Si0.5Ge0.5(100) surface with OH bound to the Si atom and H to the Ge atom of each dimer, on alternating sides of the row, surface Si atom (bonded to 2 Si and Ge, and to F of the adsorbate; 3.0 Å below the adsorbate-free surface's top heavy atom) beside reacted SF6 (split into F4S (with no bond to the surface) and 2 × F (on Si)), adsorbed at an areal density of 0.82/nm² | r2SCAN+rVV10 (remark: one random arrangement of the alloy; other products may be lower) | d_min(Si–Si): 2.34 Å | max. Si-Si bond distance: 2.36 Å | bond distance R(Si–Ge): 2.38 Å | substrate–adsorbate bond distance d(Si–F): 1.65 Å
TiSi2(001) (Strukturbericht C54, clean surface), surface Si atom (bonded to 2 Si and 4 Ti, and to Si of the adsorbate; 0.1 Å above the adsorbate-free surface's top heavy atom) beside reacted SiMe3F (split into C3H9Si (on Si and Ti) and F (on Ti)), adsorbed at an areal density of 0.64/nm² | r2SCAN+rVV10 (remark: the thin slab distorts; the surface is metastable, as it has a lower form; other products may be lower) | d_min(Si–Si): 2.58 Å | max. Si-Si bond distance: 2.59 Å | shortest Si–Ti bond: 2.68 Å | length of the longest silicon–titanium bond: 2.97 Å | bond length from surface Si to adsorbate Si: 2.36 Å
adsorbate-free Si(111) (2×2) surface with adatoms and rest atoms, surface Si atom (bonded to 2 Si, and to In of the adsorbate; 0.8 Å above the adsorbate-free surface's top heavy atom) beside reacted InMe3 (split into CH3In (on Si) and 2 × CH3 (on Si)), adsorbed at an areal density of 0.65/nm² | r2SCAN+rVV10 (remark: the real surface's full reconstruction is left out; other products may be lower) | d_min(Si–Si): 2.48 Å | max. Si-Si bond distance: 2.55 Å | substrate–adsorbate bond distance d(Si–In): 2.59 Å